Compound & Symmetry & Case & Theory & Remark & Result \\
\hline
cubic iridium & Fm$\bar{3}$m, No. 225 & three-layer twin on (111), both interfaces combined & r2SCAN & not checked against measurements & fault energy per unit area 393 mJ/m²; unrelaxed fault energy 406 mJ/m² \\
cubic gallium monophosphide & F$\bar{4}$3m, No. 216 & antiphase boundary with (112) as its boundary plane, laterally translated relative to the ideal structure, mean value for the two inequivalent boundaries & LDA on r2SCAN geometries & not checked against measurements; the two boundaries charge each other, so it depends on their spacing & fault energy per unit area 761 mJ/m² \\
cubic indium monoantimonide & F$\bar{4}$3m, No. 216 & (111) CTB, rotation-type twin & HSE06 on r2SCAN geometries & not checked against measurements; the cell has little or no gap & fault energy per unit area 15.5 mJ/m² \\
cubic boron nitride & F$\bar{4}$3m, No. 216 & intrinsic stacking fault (ISF) on (111), 3% tensile strain normal to the plane, including the work done against the constant normal stress & HSE06 on r2SCAN geometries & not checked against measurements & fault energy per unit area 113 mJ/m² \\
GaN & F-43m & extrinsic stacking fault on (111) & HSE06 on r2SCAN geometries & not checked against measurements & fault energy per unit area -71.7 mJ/m² \\
AlSb & F-43m & antiphase boundary on (110), after sliding sideways from the ideal structure & PBEsol on r2SCAN geometries & not checked against measurements & fault energy per unit area 394 mJ/m² \\
hexagonal carborundum & P6$_{3}$mc, No. 186 & (0001) 1SSF(4,2), 6H polytype, Zhdanov symbol read in the direction of the Si-terminated face & PBEsol on r2SCAN geometries & - & fault energy per unit area 3.0 mJ/m² \\
cubic elemental rhodium & Fm$\bar{3}$m, No. 225 & intrinsic stacking fault (ISF) on (111), 3% tensile strain normal to the plane, including the work done against the constant normal stress & PBEsol on r2SCAN geometries & not checked against measurements & fault energy per unit area 209 mJ/m² \\
hexagonal zinc monoxide & P6$_{3}$mc, No. 186 & T2-type planar fault (I3) lying on (0001) & HSE06 on r2SCAN geometries & not checked against measurements & fault energy per unit area 81.7 mJ/m² \\
Cd & P63/mmc & I2 stacking fault on (0001) & LDA on r2SCAN geometries & not checked against measurements & fault energy per unit area 75.7 mJ/m² \\
hexagonal zinc monosulfide & P6$_{3}$mc, No. 186 & IDB* configuration of the (11$\bar{2}$0) inversion domain boundary, after in-plane rigid-body translation from the ideal configuration & HSE06 on r2SCAN geometries & not checked against measurements & fault energy per unit area 172 mJ/m² \\
cubic cadmium(II) telluride & F$\bar{4}$3m, No. 216 & antiphase boundary with (110) as its boundary plane, after in-plane rigid-body translation from the ideal configuration & HSE06 on r2SCAN geometries & not checked against measurements & fault energy per unit area 1001 mJ/m² \\